Simulation summary

Task: estimate the DFT (PBE) result for hcp Hf [P63/mmc].
Answer: density of states within about 0.4 eV of the Fermi level 0.824 states/eV per atom